DFT results

PET-OMAD-S (machine-learned potential) run on AuIn12PtSr2 (I4/mmm) finished: E_f = -0.3 eV per atom
DFT-PBEsol run on CaGa (Pnma) finished: D(E) averaged from about 0.2 eV below to about 0.2 eV above EF = 0.647 states/eV per atom, shear modulus (VRH average) = 25.79 GPa, Hill Young's modulus EH = 63.90 GPa, νH = 0.239, longitudinal wave velocity of the polycrystalline aggregate = 4.590 km/s, polycrystalline transverse sound velocity = 2.688 km/s